Calculated properties

Within r2SCAN with spin–orbit coupling + Boltzmann transport, CaPt<sub>5</sub> (space group P6/mmm, hexagonal) (remark: the same calculation in r2SCAN missed its lab check) is found to have an a-axis electron mean free path at 295 K, ρλ/ρ<sub>ph</sub> of 5.96 nm, a phonon-limited electron mean free path at 295 K along the c axis, calculated as ρλ divided by the phonon-limited resistivity of 5.80 nm, an a-axis electron mean free path at 295 K (current-weighted average) of 6.67 nm and a c-axis electron mean free path at 295 K (current-weighted average) of 6.22 nm.
Al8Mo3 (space group C2/m) was studied in PBEsol + Boltzmann transport (remark: the same calculation in r2SCAN missed its lab check; it has a gap in HSE06, so may be no metal), where its effective electron mean free path at 295 K, ρλ divided by phonon-limited ρ, along a (xx) equals 17.3 nm, its mean free path λ = ρλ/ρ<sub>ph</sub> at 295 K, yy component along b equals 16.7 nm, its zz electron mean free path at 295 K, as ρλ over the phonon-limited resistivity equals 18.2 nm, its ⟨λ⟩_xx at 295 K, current-weighted, along the a axis equals 25.1 nm, its current-weighted mean free path λ<sub>yy</sub> at 295 K (along b) equals 25.9 nm and its current-weighted mean free path λ<sub>zz</sub> at 295 K equals 26.3 nm.
CaPd<sub>5</sub> (space group P6/mmm, hexagonal) was studied in RPBE + Boltzmann transport (remark: the same calculation in r2SCAN missed its lab check), where its a-axis electron mean free path at 295 K, ρλ/ρ<sub>ph</sub> equals 5.39 nm, its phonon-limited electron mean free path at 295 K along the c axis, calculated as ρλ divided by the phonon-limited resistivity equals 3.99 nm, its a-axis electron mean free path at 295 K (current-weighted average) equals 6.58 nm and its c-axis electron mean free path at 295 K (current-weighted average) equals 4.66 nm.
MgPd<sub>5</sub>P (space group P4/mmm, tetragonal) was studied in r2SCAN with spin–orbit coupling + Boltzmann transport (remark: the same calculation in r2SCAN missed its lab check), where its a-axis electron mean free path at 295 K, ρλ/ρ<sub>ph</sub> equals 17.0 nm, its phonon-limited electron mean free path at 295 K along the c axis, calculated as ρλ divided by the phonon-limited resistivity equals 15.9 nm, its a-axis electron mean free path at 295 K (current-weighted average) equals 18.8 nm and its c-axis electron mean free path at 295 K (current-weighted average) equals 17.0 nm.
CuBe2 (space group Fd-3m) was studied in r2SCAN + Boltzmann transport (remark: this method missed its lab check), where its electron mean free path λ at 295 K, from the ρλ product and the phonon-limited resistivity equals 28.3 nm and its current-weighted electron mean free path at 295 K equals 30.8 nm.
B33 ZrAl was studied in r2SCAN + Boltzmann transport (remark: this method missed its lab check), where its a-axis electron mean free path at 295 K, ρλ/ρ<sub>ph</sub> equals 4.04 nm, its electron mean free path λ along b at 295 K, from the ρλ product and the phonon-limited resistivity equals 4.79 nm, its phonon-limited electron mean free path at 295 K along the c axis, calculated as ρλ divided by the phonon-limited resistivity equals 5.26 nm, its a-axis electron mean free path at 295 K (current-weighted average) equals 4.78 nm, its current-weighted electron mean free path along the b axis at 295 K equals 4.85 nm and its c-axis electron mean free path at 295 K (current-weighted average) equals 5.55 nm.
Within r2SCAN with spin–orbit coupling + Boltzmann transport, CsCl-type RuSi (space group Pm-3m, cubic) (remark: the same calculation in r2SCAN missed its lab check) is found to have an electron mean free path λ at 295 K, from the ρλ product and the phonon-limited resistivity of 39.9 nm and a current-weighted electron mean free path at 295 K of 45.0 nm.
Within RPBE + Boltzmann transport, ZrIr (space group Cmcm, orthorhombic) (remark: the same calculation in r2SCAN missed its lab check) is found to have an a-axis electron mean free path at 295 K, ρλ/ρ<sub>ph</sub> of 12.2 nm, an electron mean free path λ along b at 295 K, from the ρλ product and the phonon-limited resistivity of 10.2 nm, a phonon-limited electron mean free path at 295 K along the c axis, calculated as ρλ divided by the phonon-limited resistivity of 13.1 nm, an a-axis electron mean free path at 295 K (current-weighted average) of 12.9 nm, a current-weighted electron mean free path along the b axis at 295 K of 11.9 nm and a c-axis electron mean free path at 295 K (current-weighted average) of 14.3 nm.
CrB-type CaSi was studied in RPBE + Boltzmann transport (remark: the same calculation in r2SCAN missed its lab check), where its a-axis electron mean free path at 295 K, ρλ/ρ<sub>ph</sub> equals 6.94 nm, its electron mean free path λ along b at 295 K, from the ρλ product and the phonon-limited resistivity equals 7.29 nm, its phonon-limited electron mean free path at 295 K along the c axis, calculated as ρλ divided by the phonon-limited resistivity equals 8.12 nm, its a-axis electron mean free path at 295 K (current-weighted average) equals 7.89 nm, its current-weighted electron mean free path along the b axis at 295 K equals 8.90 nm and its c-axis electron mean free path at 295 K (current-weighted average) equals 9.30 nm.
Within r2SCAN + Boltzmann transport, LiIrGa<sub>2</sub> (space group Fm-3m, cubic) (remark: this method missed its lab check) is found to have an electron mean free path λ at 295 K, from the ρλ product and the phonon-limited resistivity of 4.72 nm and a current-weighted electron mean free path at 295 K of 5.37 nm.
Ag2ScAl (space group Fm-3m) was studied in r2SCAN + Boltzmann transport (remark: this method missed its lab check), where its electron mean free path λ at 295 K, from the ρλ product and the phonon-limited resistivity equals 8.18 nm and its current-weighted electron mean free path at 295 K equals 8.84 nm.
L12 Al3Sc (space group Pm-3m) was studied in RPBE + Boltzmann transport (remark: the same calculation in r2SCAN missed its lab check), where its electron mean free path λ at 295 K, from the ρλ product and the phonon-limited resistivity equals 18.4 nm and its current-weighted electron mean free path at 295 K equals 20.0 nm.
Within PBEsol + Boltzmann transport, fluorite-type CoSi<sub>2</sub> (remark: the same calculation in r2SCAN missed its lab check) is found to have an electron mean free path λ at 295 K, from the ρλ product and the phonon-limited resistivity of 10.3 nm and a current-weighted electron mean free path at 295 K of 11.0 nm.
Within r2SCAN + Boltzmann transport, B2 ScAg (space group Pm-3m, cubic) (remark: this method missed its lab check) is found to have an electron mean free path λ at 295 K, from the ρλ product and the phonon-limited resistivity of 5.14 nm and a current-weighted electron mean free path at 295 K of 5.27 nm.
hcp Mg was studied in PBEsol + Boltzmann transport, where its a-axis electron mean free path at 295 K, ρλ/ρ<sub>ph</sub> equals 24.7 nm, its phonon-limited electron mean free path at 295 K along the c axis, calculated as ρλ divided by the phonon-limited resistivity equals 26.4 nm, its a-axis electron mean free path at 295 K (current-weighted average) equals 26.2 nm and its c-axis electron mean free path at 295 K (current-weighted average) equals 27.6 nm.
Within RPBE + Boltzmann transport, LuRu (space group Pm-3m) (remark: the same calculation in r2SCAN missed its lab check) is found to have an electron mean free path λ at 295 K, from the ρλ product and the phonon-limited resistivity of 7.14 nm and a current-weighted electron mean free path at 295 K of 8.91 nm.